| Compound | Space group | Method | Result |
|---|---|---|---|
| Ni5Al2 | R-3m | DFT-PBEsol | density 7.414 g/cm³; mean distance to the nearest neighbour 2.387 Å; lattice constant a 3.946 Å; lattice constant c 17.31 Å; mean distance from the Ni site to its first shell of neighbours 2.550 Å |
| HfRuIrIn | F-43m | DFT-r2SCAN | density 14.65 g/cm³; mean distance to the nearest neighbour 2.785 Å; lattice constant a 6.431 Å; mean distance from the In site to its 8 nearest neighbours 2.785 Å |